DFT results

r2SCAN+rVV10 predicts that an isolated slab of 6 cation layers cleaved from bulk rutile TiO2 (P42/mnm) along the (110) plane (bare 2×1 supercell of 38 Å² with 2 Dy substituting for Ti and 1 O vacancy, dopants in cation layer 2 from the surface) (remark: this method missed its lab check) has a segregation energy from the film's middle (negative if favorable) of -0.233 eV per Dy.
r2SCAN on r2SCAN+rVV10 geometries predicts that a free-standing (001) film of 6 cation layers cut from polar orthorhombic (Pca21) Hf0.5Zr0.5O2 (polar axis c, Hf and Zr in alternate planes, 1×2 cell, with 2 × (OH⁻ added on the positive face and H⁺ added on the negative face), doped with 2 Dy for Hf and 1 O vacancy per 53 Å² cell, dopants in the outermost cation layer at the polarization's negative face) (remark: the same calculation in r2SCAN+rVV10 missed its lab check; includes a lasting rearrangement of the host; includes the doped film's leaving its phase with the dopants in the middle; includes a move of the O vacancy to the surface with the dopants in the middle) has a segregation energy from the film's middle (negative if favorable) of 0.006 eV per Dy.